Simulation summary

Crystal; Space group; Functional; λ; Σλ_ν/λ for the three lowest phonon branches (ν = 1–3) [%]; Tc [K]; Anisotropic superconducting transition temperature [K]; Renormalized Sommerfeld coefficient γ0(1 + λep) [mJ/(K² mol of formula units)]; N(EF) for both spins [per eV per atom]
tetragonal ZrPd2Pt5; #139; r²SCAN; 0.35; 30; 0.00; 0.10; 28; 1.10
Heusler ScCu2In; Fm-3m; r²SCAN; 0.29; 43; 0.00; 0.00; 4.7; 0.39